Computed values

We ran PBEsol on HSE06 geometries on the niobium–lanthanum complex (Nb_Hf–La_Hf) in monoclinic hafnium(IV) oxide (space group P21/c, #14) (charge +1, spin 1/2, about C1 symmetry, nucleus: Hf with 7 O at 2.02 to 2.22 Å, 2.22 Å from the atom with the most spin) (remark: the isotropic part lacks core polarization) and found that its isotropic hyperfine coupling constant of ¹⁷⁷Hf is -7.08 MHz and its axial part (A∥ − A_iso)/2 of the ¹⁷⁷Hf hyperfine tensor is -0.28 MHz.